{"formula": "strontium silver telluride SrAg₂Te₂", "sg": "No. 164", "xc": "MACE-MPA-0 (machine-learned potential)", "lowest zone-centre optic mode frequency (negative when imaginary) [cm-1]": 28.13}
{"formula": "Cu-Cd compound Cu₇Cd", "sg": "No. 225", "case": "external pressure of 20 GPa", "xc": "M06-SX", "calculated bandgap energy [eV]": 0.00}